First-principles data

At the r2SCAN+rVV10 level, FrGeH3 (Pmn21) shows a Ge–H nearest-neighbor distance of 1.60 Å and a Fr–H nearest-neighbor distance of 3.25 Å.
At the r2SCAN+U level, CuRuO3 (Im-3) shows a Cu–O nearest-neighbor distance of 1.92 Å and a Ru–O nearest-neighbor distance of 1.97 Å.